DFT results

According to N12-SX, CsRbAl2S4 (C2) (-2% uniaxial strain along [010]) has a computed minimum direct energy gap of 4.594 eV.
At the r2SCAN+D4+SOC level, Rb2CaThO4 (P2/m) (+2.4% biaxial strain in the (010) plane) shows a strain energy of 9.075 meV per atom and a mean in-plane normal stress in the tension-positive convention of 3.192 GPa.
According to r2SCAN, Ba3Sc4O9 (R-3) has a cell parameter a of 5.791 Å, a c lattice constant of 23.80 Å, a calculated density of 5.302 g/cm3 and a mean nearest-neighbour distance of 2.195 Å.
At the MACE-MPA-0 (machine-learned potential) level, Cd5SSeTe3 (R3m) shows an arithmetic mean of the Voigt and Reuss shear moduli of 12.85 GPa, a VRH-averaged elastic modulus E of 34.53 GPa, a single-crystal elastic constant C11 of 58.15 GPa, a single-crystal elastic constant C12 of 27.45 GPa, a single-crystal elastic constant C13 of 23.62 GPa and a single-crystal elastic constant C33 of 65.23 GPa.
According to r2SCAN, Cs4AgI3 (Cmmm) has a maximum distance from Ag to its first-shell neighbors of 3.860 Å.
At the WC level, Ta2Nb2Au (C2/m) shows a computed band gap of 0.0 eV.
At the SOGGA11 level, Mg2SnGeP4 (I-4) shows an enthalpy of formation of -0.4 eV atom⁻¹.
According to r2SCAN, GeSi7C2 (R3m) (at 4 GPa) has a dilatation ΔV/V of -3.416 %.